Calculated properties

At the r2SCAN meta-GGA level, InAl3N4 (Cm) shows a computed bandgap energy of 2.8 eV.